Computed values

Calculations on Sr2Pd2Cd in #71 with r²SCAN yield a density of 6.54 g/cm³, an energy above competing phases of -12 meV/atom, a cohesive energy of 3.18 eV/atom and a states at Fermi level of 0.45 per eV per atom.